Task: estimate the r2SCAN + a Boltzmann size-effect model result for L21 AlNbRu₂ ((001) surface orientation, [110] transport direction, no grain boundaries, purely diffuse surface scattering) (remark: not checked against measurements; its bulk resistivity comes from a calculation that missed its lab check; it has a gap in HSE06, so may be no metal).
Answer: thin-film resistivity at 295 K and 5 nm thickness 154 μΩ cm, thin-film resistivity at 295 K and 10 nm thickness 109 μΩ cm and thin-film resistivity at 295 K and 20 nm thickness 81.9 μΩ cm

Q: What does ωB97X-D3(BJ) give for gaseous GeMe3(OiPr) (name: isopropoxytrimethylgermane)?
A: The largest carbon–germanium–oxygen bond angle is 109 °.

Q: What does r2SCAN give for an O atom (bonded to 1 In, 1 Ga and 2 Zn at 1.90 to 2.48 Å) in InGaZnO₄ in a low-density amorphous state at 4.75 g/cm³ (sample 2, generated by quenching, no defect introduced) (remark: such values missed their lab check; a learned potential made the glass)?
A: The oxygen-17 quadrupolar coupling C_Q is 2.98 MHz and the quadrupolar asymmetry is 0.71.

Task: estimate the B2GP-PLYP-D3(BJ)//ωB97X-D3(BJ) result for the gas-phase ion-pair formation e⁻ + Al(MeCp)Me2 → AlMe2⁺ + MeCp⁻ + e⁻ (remark: not checked against measurements).
Answer: 0 K thermochemical limit for the reaction 7.78 eV